{"compound": "BaAuSeF", "space_group": "Cmme", "method": "r2SCAN with spin–orbit coupling", "undoped carriers of each sign (900 K) [per cm³]": 9.9e+14}
{"compound": "NbZrO₄", "space_group": "#109", "method": "PBEsol+U", "static permittivity": 41.6}
{"compound": "Pb₂ZrTiO₆ (PZT 50/50)", "space_group": "#99", "method": "DFT-r2SCAN", "highest phonon frequency [cm-1]": 857, "highest longitudinal phonon frequency at gamma [cm-1]": 808, "mean phonon frequency [cm-1]": 292, "Debye temperature of the mean phonon frequency [K]": 561, "widest phonon gap [cm-1]": 22, "zero point energy [meV/atom]": 54.4}
{"compound": "Cu2CdGeSe4", "space_group": "Pc", "method": "r2SCAN with spin–orbit coupling", "remark": "The undoped crystal's own electrons and holes change the coefficient by 10 μV/K or more up to 10¹⁸ per cm³ at 300 K, up to 10¹⁹ at 600 K and up to 10²⁰ at 900 K, and the second set's often at heavier doping and lower temperature too. Those values, of which some even have their sign reversed, hang on the gap, and on giving electrons and holes the same relaxation time. r2SCAN usually makes a gap too narrow. HSE06 gives these bands a gap of 0.85 eV", "undoped Seebeck coefficient (third, 300 K) [μV/K]": -269, "undoped Seebeck coefficient (third, 600 K) [μV/K]": -154, "undoped Seebeck coefficient (third, 900 K) [μV/K]": -114}
{"compound": "ZnCaSrAs₂", "space_group": "#36", "method": "r2SCAN+rVV10", "remark": "without LO-TO splitting", "top optical phonon [cm⁻¹]": 263}
{"compound": "β-PbO", "space_group": "Pbcm", "system": "at 300 K", "method": "r2SCAN+rVV10", "frequency below which heat is carried (50%) [cm-1]": 34, "frequency below which heat is carried (90%) [cm-1]": 255}
{"compound": "ε-indium sulfide", "method": "HSE06 with spin–orbit coupling", "undoped Seebeck coefficient (a, 900 K) [μV/K]": -633, "undoped Seebeck coefficient (c, 900 K) [μV/K]": -604}
{"compound": "OsNa₄H₆", "space_group": "#167", "method": "DFT-r2SCAN", "rms displacement along one axis at 0 K (Na) [Å]": 0.074, "rms displacement along one axis at 0 K (Os) [Å]": 0.034, "rms displacement along one axis at 0 K (H) [Å]": 0.145}
{"compound": "alpha-silver(II) fluoride", "space_group": "#61", "method": "r2SCAN and HSE06", "static permittivity": 7.6}
{"compound": "HgCu₂SiTeS₃", "space_group": "#8", "method": "DFT-r2SCAN", "volume [Å³ per atom]": 21.3}
{"compound": "Ta₆BaO₁₆", "space_group": "#38", "system": "electrons", "method": "HSE06 with spin–orbit coupling", "Seebeck coefficient at 300 K (doping 1e+18 per cm³) [μV/K]": -542, "Seebeck coefficient at 300 K (doping 1e+19 per cm³) [μV/K]": -345, "Seebeck coefficient at 300 K (doping 1e+20 per cm³) [μV/K]": -163, "Seebeck coefficient at 300 K (doping 1e+21 per cm³) [μV/K]": -44}
{"compound": "CoLaSeO₆", "space_group": "#149", "system": "T/K = 600", "method": "r2SCAN+U", "lattice thermal conductivity (a) [W/(m K)]": 5.4, "lattice thermal conductivity (b) [W/(m K)]": 5.4, "lattice thermal conductivity (c) [W/(m K)]": 3.9}
{"compound": "BiCrSnO6", "space_group": "P42nm", "method": "r2SCAN+U", "rms displacement along one axis at 298 K (Bi) [Å]": 0.054, "rms displacement along one axis at 298 K (Cr) [Å]": 0.055, "rms displacement along one axis at 298 K (Sn) [Å]": 0.056, "rms displacement along one axis at 298 K (O) [Å]": 0.078}
{"compound": "ZnTe (zinc telluride)", "space_group": "#181", "method": "r2SCAN with spin–orbit coupling", "remark": "The undoped crystal's own electrons and holes change the coefficient by 10 μV/K or more up to 10¹⁸ per cm³ at 900 K, and the second set's often at heavier doping and lower temperature too. Those values hang on the gap, and on giving electrons and holes the same relaxation time. r2SCAN usually makes a gap too narrow. HSE06 gives these bands a gap of 1.28 eV", "undoped carriers of each sign (600 K) [per cm³]": 3.5e+15, "undoped carriers of each sign (900 K) [per cm³]": 1.4e+17}
{"compound": "SnHfO₃", "space_group": "#148", "system": "holes", "method": "r2SCAN with spin–orbit coupling", "Seebeck coefficient at 600 K (doping 1e+18 per cm³) [μV/K]": 512, "Seebeck coefficient at 600 K (doping 1e+19 per cm³) [μV/K]": 316, "Seebeck coefficient at 600 K (doping 1e+20 per cm³) [μV/K]": 139, "Seebeck coefficient at 600 K (doping 1e+21 per cm³) [μV/K]": 37}
{"compound": "gamma-Rh₂SrAs₂", "method": "DFT-r2SCAN", "nearest neighbours (Rh–As) [Å]": 2.45, "nearest neighbours (Sr–As) [Å]": 3.31}